Simulation summary

## baddeleyite-type HfO₂, Ca_Hf-S_O associate, charge-state-specific ground-state geometry
HSE06 hybrid DFT results
remark: its two charges lie on unlike sites or axes; not checked against measurements
transition level above valence band (+2/0): 1.95 eV
pressure coefficient of the transition level's height above the valence band (+2/0): 1 meV/GPa
pressure coefficient of the transition level's depth below the conduction band (+2/0): 0 meV/GPa

## clean bixbyite In₂O₃(111) surface, Si atom (in F3Si; bonded to 3 F, and to O of the surface) of reacted SiF4 (split into F3Si (on O) and F (on In)), areal coverage of 0.56 per square nanometer
PBEsol ΔSCF on r2SCAN+rVV10 geometries results
remark: not checked against measurements; other products may be lower
core-level Si 2p3/2 binding-energy shift (relative to Si bonded to 4 F in gaseous SiF4): -2.91 eV

## CH₃CH(CH₃)OH(ads) → CH₃CH(CH₃)O(ads) + H(ads) on Ir(111) at a Cl precoverage of 7.8 nm⁻², in-plane cell area 1.03 nm²
rev-vdW-DF2 results
remark: this method missed its lab check on clean surfaces' barriers; the layer rearranges into a higher form than its reference, and a lower one may exist; the barrier may be too high, as the path starts above the reactants' lowest state; the search may have missed a lower arrangement of the layer
activation barrier from the adsorbed reactant: 1.30 eV

## reaction Rh(C2H4)2(acac)* → Rh(C2H4)(acac)* + C2H4* on Rh(111) precovered with 5.7 NH per nm², 1.57 nm² cell, acac: acetylacetonate
rev-vdW-DF2 results
remark: this method missed its lab check on clean surfaces' barriers; the barrier may be far too high, as the path may not begin at the reactant's lowest pose; any barrier to entering the layer is left out; DFT didn't follow the whole path
energy of the transition state relative to the gas-phase reactant: 0.10 eV

## C on O's site with added H near the interface of amorphous SiO2 on amorphous InGaZnO4, 2.5 Å into the amorphous InGaZnO4 from interface 2
HSE06 hybrid DFT results
remark: one site in one model; a metastable level; the glass itself may hold the carrier; includes a wider rearrangement of the stack; an unsure charge correction; this method missed its lab check
transition level above valence band of amorphous InGaZnO4 (+4/+3): 1.65 eV

## metal–ferroelectric–metal stack (P4mm PbZr₀.₅Ti₀.₅O₃ (001) film, IrAl (001) electrodes with Ir termination, short-circuited), 16 cation planes thick, ending in (Zr,Ti)O2 below and PbO above, ordered alloy, CsCl-type IrAl strained to fit the film, abrupt single-domain model, polarized away from the top interface
r2SCAN+rVV10 results
remark: not checked against measurements; the electrode is strained by up to 5.7%
out-of-plane strain in the film's middle (relative to the bulk at the same in-plane lattice): -1.1 %

## the gas-phase ligand exchange GeH3Cl + BH3 → GeH4 + BH2Cl
ωB97M-V//ωB97X-D3(BJ) results
remark: not checked against measurements
activation enthalpy at 298 K (from separated reactants, singlet path): 39.7 kJ/mol

## GaAlAs₂ (space group P-4m2) in which C replaces 3.12% of the As atoms (6.8×10²⁰ cm⁻³), ordered alloy, periodically repeated neutral dopants, lattice constants fixed at the undoped r2SCAN values, no SOC
LAK on r2SCAN geometries results
remark: not checked against measurements
shift on doping of the lowest level into which the conduction band edge splits: -0.106 eV
spectral weight of the lowest level into which the conduction band edge splits: 34 %
shift on doping of the second-lowest level into which the conduction band edge splits: 0.054 eV
spectral weight of the second-lowest level into which the conduction band edge splits: 49 %
shift on doping of the third-lowest level into which the conduction band edge splits: 0.147 eV
spectral weight of the third-lowest level into which the conduction band edge splits: 15 %

## ScF₃(100) slab at its fivefold-coordinated site, ligand transfer F* + SiBr4 → Br* + SiFBr3, which hands Br to a top Sc atom (originally bonded to 5 F), surface area of 1.62 nm² per cell
r2SCAN+rVV10 results
remark: this method missed its lab check on barriers; a more strongly bound state lies off this path
overall barrier (largest rise from any state to a later one, desorption included): 0.41 eV

## amorphous gallium zinc oxide with an atomic Ga:Zn ratio of 1:2, O atom (neighbours Ga at 1.82 Å (which has 4 O), Zn at 1.94 Å (4 O), Zn at 1.96 Å (4 O)), undefected host, quenched structure no. 4, broadening width 1 eV, energies corrected to reproduce the experimental peak in ZnO
LAK with a full core hole on r2SCAN geometries results
remark: not checked against measurements; a learned potential made the glass
peak cross-section of the O K-edge absorption (1st of 3 peaks): 0.95 Mb
peak cross-section of the O K-edge absorption (2nd of 3 peaks): 0.85 Mb
peak cross-section of the O K-edge absorption (3rd of 3 peaks): 0.49 Mb

## amorphous indium zinc oxide with an atomic In:Zn ratio of 5:1, O atom (neighbours In at 2.12 Å (which has 5 O), In at 2.23 Å (6 O), In at 2.40 Å (6 O), In at 2.43 Å (6 O); 1.73 Å from the defect) at an O vacancy with one H 4.1 Å away (charge +1; as H on metal; the missing O was bonded to 4 In; the metals nearest to the vacant site are In at 2.2 Å, In at 2.3 Å, In at 2.5 Å, In at 2.7 Å and Zn at 2.9 Å)
r2SCAN ΔSCF results
remark: not checked against measurements; a learned potential made the glass; without the cell's charged background, about 0.2 eV higher per unit of positive charge
core-level O 1s binding-energy shift (relative to its element's mean in the defect-free film): 0.10 eV

## near-interface C interstitial in nitrided SiO₂/4H-SiC on the polar faces, 1.2 Å into the amorphous SiO2 from interface 1, the Si face, (0001), of 4H-SiC against nitrided SiO2, bonded to 1 C + 1 H at charge +2, bonded to 1 C + 1 H + 2 Si at charge -2
HISS results
remark: one site in one model; a metastable level in HSE06; the defect moves or rebonds away from this site; the same calculation in HSE06 missed its lab check
transition level above valence band of 4H-SiC (0/-1): 3.55 eV
transition level above valence band of 4H-SiC (-1/-2): 3.59 eV

## amorphous In-Ga-Zn oxide (In:Ga:Zn = 1:4:1), In atom (bonded to 5 O; 3.35 Å from the defect) at an O vacancy (charge 0; the missing O was bonded to 2 Ga and 1 Zn; nearest metals Ga at 1.6 Å, Zn at 1.7 Å, Ga at 2.2 Å, Ga at 2.6 Å and In at 3.3 Å)
HSE06 on r2SCAN geometries results
remark: such values missed their lab check, which had only other elements; a learned potential made the glass; the sign means little, as η is near 1
quadrupole coupling C_Q of ¹¹⁵In: 188 MHz

## Si(111) covered by 1 ML Cl (one per top Si atom), etch step Br2(g) → 2 Br (near the surface, with no covalent bond to it), with none of the surface's bonds parted (the first reaction of Br2 near the Si-Si back bond of (*Si)3SiCl), surface area of 1.15 nm² per cell
r2SCAN+rVV10 results
remark: not checked against measurements
adsorption energy before reaction (negative if bound): -0.20 eV

## β-Si₃N₄, O_N-Hᵢ associate, N sublattice position coordinated by 3 Si atoms, mean separation 1.74 Å, total spin magnetization 0 μB (charge state -2), 1 μB (charge state -3), metastable state of the -2 defect
HISS results
remark: it has rearranged away from the named sites; one charge is never the lowest (negative U); the pair isn't bound at some charges; this method missed its lab check
transition level above valence band (-2/-3): 6.21 eV
transition level below conduction band (-2/-3): 0.42 eV

## Ta₂AlC (space group P6₃/mmc), Mn diffusion by exchange with a vacancy, occupying the Al lattice site, associated with a missing Al atom
RPBE on r2SCAN geometries results
remark: not checked against measurements; activation energies built on it missed their lab check
migration barrier (within the (001) plane): 0.82 eV
top of the highest hop in which the guest moves (above the lowest guest-vacancy pair): 0.82 eV